First-principles data

GaN:Mg (P6₃mc) with [Mg] = 6.1×10²⁰ cm⁻³ (1.39% of Ga sites), periodic dopants in charge state q = 0, undoped lattice parameters from r2SCAN, w/o SOC | LAK on r²SCAN geometries (remark: not checked against measurements) | cell volume times rms matrix element of the dopant potential between valence states separated by 0.40 Å⁻¹ and lying 0.08 eV from the band edge 46 eV Å³
a-InGaZnO (In:Ga:Zn = 1:4:1), Ga atom (bonded to 5 O; 3.68 Å from the defect) at interstitial H (charge -1; as a hydroxyl; nearest metals Ga at 2.4 Å, Ga at 2.5 Å, In at 2.6 Å, Ga at 2.7 Å and In at 2.9 Å) | r²SCAN (remark: such values missed their lab check; a learned potential made the glass; metals trap two of the electrons, and in HSE06 such forms are almost never as stable as charge +1; includes a lasting rearrangement of the glass) | ⁷¹Ga C_Q 11.7 MHz | η (EFG) 0.13
gas-phase dissociative electron attachment e⁻ + GaMe3(OH2) → GaMe2(OH2)⁻ (as loosely held pieces) + CH3 | r²SCAN-D4//ωB97X-D3(BJ) (remark: not checked against measurements) | reaction threshold energy from thermochemistry at 0 K 2.03 eV
aqueous [Ti(PO4)(OH)3(H2O)]²⁻, octahedral, singlet, ligand bound by 2 phosphoryl O; ligand, in any protonation state: phosphate | B3LYP-D4/C-PCM with 12 explicit outer waters | mean Ti–O_phosphoryl distance 2.067 Å | mean bond length ⟨Ti–OH⟩ 1.848 Å | mean Ti–O(water) bond distance 2.460 Å | total number of HBs donated to the outer solvating waters 4 | number of hydrogen bonds accepted from outer-sphere water molecules 9
Hf0.5Zr0.5O2:C (12.5 cat%) in the monoclinic P21/c phase, relaxed lattice parameters and positions (zero stress), one Hf14Zr14C4O64 SQS, no configurational averaging | r²SCAN+rVV10 (remark: not checked against measurements) | orientationally averaged ε_∞ 4.38
fragmentation of an isolated MnBr(CO)4 molecule into MnBr(CO)3⁻ and CO upon electron attachment | r²SCAN-D4//ωB97X-D3(BJ) (remark: not checked against measurements; the double hybrid and the other functionals disagree) | reaction threshold energy from thermochemistry at 0 K -1.12 eV
gas-phase reaction Si(NEtMe)4 → Si(NHMe)(NEtMe)3 + C2H4 | r²SCAN-D4//PBE0-D3(BJ) (remark: not checked against measurements) | ΔH‡_298K for a single step 277.3 kJ mol⁻¹
NH2⁻ formation from TaF3(NH2) by gas-phase DEA with loss of neutral TaF3 | CCSD(T)//ωB97X-D3(BJ) (remark: not checked against measurements) | reaction threshold energy from thermochemistry at 0 K 2.88 eV
Si-terminated bare CoSi2(111) surface (outermost trilayer Si-Co-Si), surface Co atom (bonded to 7 Si, and to Cl of the adsorbate; 0.5 Å below the adsorbate-free surface's top heavy atom) beside reacted BCl3 (split into BCl2 (on Co and Si) and Cl (on Co and Si)), 0.91 nm⁻² coverage | r²SCAN+rVV10 (remark: other products may be lower) | smallest bonded Co–Si distance 2.31 Å | length of the longest cobalt–silicon bond 2.37 Å | interatomic distance of the Co-Cl bond (substrate to adsorbate) 2.37 Å
amorphous SiO2 with 4.1 OH/nm², reaction O-[C3H9Si]* + HfCp2Cl2 → O-Hf(C5H5)2Cl* + [C3H9Si]Cl (HfCp2Cl2 = dichlorobis(cyclopentadienyl)hafnium) at a full inhibitor layer of (dimethylamino)trimethylsilane (bound by SiMe3(NMe2) + H* → SiC3H9* + C2H7N; 2.8 per nm²), less one molecule per cell,, 1.45 nm² supercell | HSE06-D3(BJ)//r²SCAN+rVV10 (remark: not checked against measurements; a higher saddle may lie on the way; one patch of a glass that a learned potential made; the slab has a lower form) | apparent barrier (transition state vs. separated reactants) 2.38 eV | reaction barrier from the adsorbed state 3.33 eV
a-InGaZnO (In:Ga:Zn = 4:2:3), O atom (bonded to 1 In and 2 Ga; 3.78 Å from the defect) at an O vacancy holding two H (charge 0; as two H on metals; the missing O was bonded to 3 In; nearest metals In at 2.0 Å, In at 2.2 Å, In at 2.3 Å, Ga at 3.0 Å and Zn at 3.1 Å) | r²SCAN (remark: not checked against measurements; a learned potential made the glass; with the core hole its sign may differ) | initial-state oxygen 1s core-electron binding energy minus its mean value in the film without defects 0.59 eV | O 1s binding energy shift without final-state effects, relative to the same atom in the absence of the defect 0.18 eV
isolated neutral Zr–Pt atom pair, lowest state found, impact parameter b = 0, vs. E_cm | scalar-relativistic ωB97M-V (remark: not checked against measurements; lacks spin-orbit coupling, which matters here) | minimum approach distance at an energy of 1 eV 1.763 Å | minimum approach distance at an energy of 3 eV 1.708 Å | minimum approach distance at an energy of 10 eV 1.586 Å | minimum approach distance at an energy of 30 eV 1.411 Å | minimum approach distance at an energy of 100 eV 1.176 Å
clean Mo(110), reaction [O]* + Ru(tmm)(CO)3 → [O]Ru(tmm)(CO)2* + CO (Ru(tmm)(CO)3 = tricarbonyl(trimethylenemethane)ruthenium) at a full inhibitor layer of acetic acid (bound by AcOH → C2H3O* + O* + ½ H2; 3.9 per nm²), in-plane cell area 1.54 nm², pressure of the gas 10 Pa | transition-state theory on rev-vdW-DF2//r²SCAN+rVV10 (remark: not checked against measurements; from a constrained structure, not a true saddle; the top may be a constrained point on the way into the layer; with estimated vibrations) | common logarithm of the forward reaction rate coefficient (per second, from the adsorbed state) at 250 °C -1.7
reaction Ru(cymene)(chd)(g) + 5 H2(g) → Ru(s) + 8 C2H4(g), chd: 1,3-cyclohexadiene, cymene: p-cymene | ωB97M(2) with measured sublimation enthalpies (remark: the same calculation in ωB97M-V missed its lab check) | reaction enthalpy at 298 K 3.62 eV
gaseous Ge(vinyl)4, name: tetravinylgermane | ωB97X-D3(BJ) | Ge–C interatomic distance (central atom to ligand) 1.941 Å | smallest C–Ge–C bond angle 109 deg | widest C–Ge–C angle 110 deg
SiH3 on Si-precovered (15.4 nm⁻²), Si-terminated C54-TiSi2(111), surface cell area 1.36 nm² | rev-vdW-DF2 (remark: the surface itself rearranges; the layer rearranges into a lower form than its reference; the layer is metastable) | Bader net charge Q_ads 0.02 e | work function shift upon adsorption 0.10 eV | harmonic ν_max of the adsorbate 2129 1/cm